DFT results

DFT-HSE06 run on ZnO [Pnma], (100) surface, 14.2 Å film finished: theoretical Eg^dir = 2.621 eV; vs lab value: bulk ZnO (wurtzite, P63mc): band gap = 3.2 eV
DFT-HSE06 run on MgZnTe2 [I-42d], (110) surface, 6.7 Å film finished: theoretical Eg^dir = 2.911 eV
DFT-HSE06 run on Cd5ZnS2Se4 [P31m], (10-10) surface, 18.9 Å film finished: theoretical Eg^dir = 2.191 eV
DFT-r2SCAN run on Mg8SiSn3 [Pm-3m, #221], (111) slab, 7.7 Å thick layer finished: theoretical Eg^dir = 0.752 eV
DFT (LDA) run on SnGeSe4 [P21/m], sheet, 1 layer finished: theoretical Eg^dir = 0.328 eV
DFT-HSE06 run on AgIn2PSe2 [I-4m2, #119] finished: theoretical Eg^dir = 0.859 eV
DFT-PBEsol run on CaTiF6 [C2/m], (100) surface, 4.1 Å film finished: theoretical Eg^dir = 4.677 eV
WC run on MgZn2Te3 [I-4m2], (100) surface, 8.7 Å film finished: theoretical Eg^dir = 1.878 eV
DFT-HSE06 run on Pb6S5Te [P2/m, #10], (110) slab, 3.7 Å thick layer finished: theoretical Eg^dir = 1.201 eV
DFT-HSE06 run on Sc2Zn2O5 [P-3m1, #164] finished: theoretical Eg^dir = 4.315 eV
DFT-HSE06 run on PbAl2ZrO6 [P-3m1, #164], (11-20) slab, 6.9 Å thick layer finished: theoretical Eg^dir = 2.707 eV
HISS run on Sn4GeS4Se6 [Cm, #8], two-dimensional crystal, 1 ML finished: theoretical Eg^dir = 1.570 eV, mh* (harmonic average over directions) = 0.335 m_e